Computed values

1. SrCr2(SeO3)4 (P2/m, No. 10): r2SCAN+U K/G 1.66, longitudinal elastic wave velocity (vl) 5.01 km s⁻¹, transverse speed of sound 2.90 km s⁻¹, average elastic wave velocity vm 3.21 km s⁻¹, characteristic Debye temperature Θ 397 K, minimum phonon thermal conductivity 1.0 W m-1 K-1
2. Bi2Cu2ThO4Te2 (I4/mmm): r2SCAN ΔHf -1.56 eV/atom
3. Rb2Zn3PuF12 (C2/m): r2SCAN+U Pu magnetic moment 3.61 Bohr magnetons
4. KTl2BiI6 (R3, No. 146): r2SCAN+rVV10 avg. Bader vol. (K) 22.4 Å3, avg. Bader vol. (Tl) 35.1 Å3, avg. Bader vol. (Bi) 24.5 Å3, avg. Bader vol. (I) 53.6 Å3
5. CdICl2 (P-1): r2SCAN+rVV10 mh* (DOS) 2.8 m0, effective density of states in the valence band at 300 K 1.1e+20 cm^-3, energy spacing of the two uppermost valence bands 0.59 eV
6. Y2CuAu4Ga3 (P-4m2, No. 115): r2SCAN unscreened free-electron (Drude) plasma energy 4.89 eV, minimum unscreened plasma energy over polarizations 3.60 eV, ħω of the lowest plasmon 11.59 eV, −Re(ε)/Im(ε) at a wavelength of 633 nm 1.0, total solar absorptance of an opaque surface 35 %, luminous transmittance T_lum for a 10 nm thin film 43 %
7. CsV3O6(SeO3)2 (P63, No. 173): r2SCAN shifted to the HSE06 gap absorption threshold for vertical transitions at α = 1 μm⁻¹ 4.18 eV, calculated optical absorption onset relative to Eg 0.15 eV, absorption threshold for vertical transitions at α = 10 μm⁻¹ 4.57 eV, absorption coefficient at 589 nm from direct transitions 0.00 per μm, limiting efficiency of a 0.5-micrometre-thick solar cell based on the direct absorption spectrum 0.0 %
8. β-NiUO4: r2SCAN+U average electron effective mass 9.50 m0
9. La2Ir4Sb3As (P-4m2, No. 115): r2SCAN ΔHf -0.78 eV/atom
10. Sr2GaSnAs (P21/m, No. 11): r2SCAN+rVV10 Ga 4s orbital occupancy per atom 1.2, DOS-weighted average of E − EF over occupied Ga 4s states -6.96 eV, Ga 4p orbital occupancy per atom 2.3, Sn 5s orbital occupancy per atom 1.5, DOS-weighted average of E − EF over occupied Sn 5s states -7.10 eV, Sn 5p orbital occupancy per atom 3.5
11. neodymium diantimonide (NdSb2) (Cmce, No. 64): r2SCAN+rVV10 avg. Bader vol. (Nd) 21.3 Å3, avg. Bader vol. (Sb) 33.2 Å3
12. BaSrAuGe2Si (Fmmm, No. 69): r2SCAN shortest Ge–Si distance 2.44 Å, shortest Au–Si distance 2.49 Å, shortest Sr–Si distance 3.42 Å, shortest Ba–Au distance 3.45 Å